Calculated properties

DFT (r2SCAN) run on HfC (hafnium carbide) (Fm3̄m), vacancy-assisted rhenium migration, Hf sublattice, paired with V_Hf, rich limits at the elemental references or the onset of spontaneous vacancy formation, other compounds not considered (remark: this method missed its lab check; a lower path may be missing; diffusion in real samples may be far faster) finished: Hf-rich activation energy for diffusion via equilibrium vacancies = 12.61 eV, C-rich activation energy for diffusion via equilibrium vacancies = 11.17 eV
PBEsol on r2SCAN geometries run on W (Im3̄m), vacancy-assisted bismuth migration, substituting for W, as a complex with a vacant W site (remark: the same calculation in r2SCAN missed its lab check on differences between solutes) finished: activation energy of diffusion with equilibrium vacancies = 4.59 eV, Q at fixed vacancy concentration = 1.18 eV
PBEsol on r2SCAN geometries run on Ni₃Si (nickel silicide) (Pm3̄m), vacancy-assisted copper migration, Ni sublattice, paired with V_Ni, rich limits at the elemental references or the onset of spontaneous vacancy formation, other compounds not considered (remark: the same calculation in r2SCAN missed its lab check; an upper bound; diffusion in real samples may be far faster) finished: Ni-rich activation energy for diffusion via equilibrium vacancies = 2.74 eV, Si-rich activation energy for diffusion via equilibrium vacancies = 2.03 eV
PBEsol on r2SCAN geometries run on VN (vanadium nitride) (P6̄m2), vacancy-assisted silver migration, N sublattice, paired with V_N, rich limits at the elemental references or the onset of spontaneous vacancy formation, other compounds not considered (remark: the same calculation in r2SCAN missed its lab check; an upper bound; diffusion in real samples may be far faster) finished: V-rich activation energy for diffusion via equilibrium vacancies = 3.52 eV, N-rich activation energy for diffusion via equilibrium vacancies = 6.28 eV
DFT (r2SCAN) run on Ti₃SiC₂ (P6₃/mmc), vacancy-assisted lanthanum migration, substituting for Si, as a complex with a vacant Si site (remark: this method missed its lab check; diffusion in real samples may be far faster) finished: diffusion activation energy at the equilibrium vacancy concentration, bulk Si reference = 2.65 eV
PBEsol on r2SCAN geometries run on ScAl (Pm-3m), Ag migration by the vacancy mechanism, on Sc's site, paired with a vacancy of Sc, rich limits set by the pure elements or spontaneous vacancies, ignoring other compounds (remark: the same calculation in r2SCAN missed its lab check; the whole cell distorts, so it may depend on the cell's size; an upper bound; diffusion in real samples may be far faster) finished: Sc-rich activation energy for diffusion via equilibrium vacancies = 2.84 eV, Al-rich activation energy for diffusion via equilibrium vacancies = 1.91 eV
optB86b-vdW on r2SCAN geometries run on NiSi (nickel silicide) (Pnma), vacancy-assisted rhodium migration, starting pair Rh_Si–V_Si, lowest pair with Rh at Ni's site, cell axes with b < a < c, elemental or spontaneous-vacancy rich limits, no competing compounds (remark: the same calculation in r2SCAN missed its lab check; may not be converged with the cell's size; an upper bound; diffusion in real samples may be far faster) finished: Ni-rich activation energy for diffusion via equilibrium vacancies = 1.39 eV, Si-rich activation energy for diffusion via equilibrium vacancies = 2.37 eV
RPBE on r2SCAN geometries run on Ta (Im-3m), Sc migration by the vacancy mechanism, on Ta's site, paired with a vacancy of Ta (remark: the same calculation in r2SCAN missed its lab check on differences between solutes) finished: activation energy of diffusion with equilibrium vacancies = 3.16 eV, Q at fixed vacancy concentration = 0.21 eV
optB86b-vdW on r2SCAN geometries run on Mo2C (Pbcn), Bi migration by the vacancy mechanism, on Mo's site, paired with a vacancy of Mo, axes a < c < b, rich limits set by the pure elements or spontaneous vacancies, ignoring other compounds (remark: the same calculation in r2SCAN missed its lab check; diffusion in real samples may be far faster) finished: Mo-rich activation energy for diffusion via equilibrium vacancies = 4.76 eV, C-rich activation energy for diffusion via equilibrium vacancies = 4.48 eV